Calculated properties

| compound | system | theory | remark | result |
|---|---|---|---|---|
| (2×2)-O_hcp/Ru(0001) at θ_O = 0.25 | C atom (in CH3O3S; bonded to 3 H and S) of reacted MeSO3H (split into CH3O3S (on Ru) and H (on O)), surface coverage 0.99 nm⁻² | r2SCAN+rVV10 | other products may be lower | length of the C–H bond 1.09 Å; length of the C–S bond 1.76 Å; height h above the top non-H atom of the adsorbate-free slab 3.2 Å |
| gaseous MeCp | name: methylcyclopentadienyl radical | ωB97M-V without VV10//ωB97X-D3(BJ) | - | dipole moment 0.70 D |